Simulation summary

- Ta3Au2(001) surface (No. 139), d_slab = 22.8 Å: WC density of states within about 0.2 eV of the Fermi level 0.717 states/eV per atom
- low-cristobalite beryllium fluoride(001) surface, d_slab = 9.9 Å: HSE12 calculated band gap 9.59 eV
- MnAuO3 (P21/m), (100) surface, 17.8 Å film: DFT (r2SCAN) (remark: not the ground state) work function 5.66 eV
- 4Hb-tantalum(IV) sulfide (No. 194): DFT (r2SCAN) density of states within about 0.4 eV of the Fermi level 0.505 states/eV per atom